At the LDA level, a single layer of NbOI2-type NbOCl2 (εxx = εyy = -2%, non-polar configuration with a and b of the polar phase) (remark: not checked against measurements; it has no polar well) shows a total energy with respect to the polar structure of 0.0 meV per 8-atom cell. At the r2SCAN level, monolayer NbOClBr (NbOI2 type, ordered Cl/Br bridges, metals paired across the chlorine bridges) (in a form with the cell's two metals shifted opposite ways, on the polar form's lattice) (remark: not checked against measurements) shows a total energy with respect to the polar structure of 10.10 meV per 8-atom cell.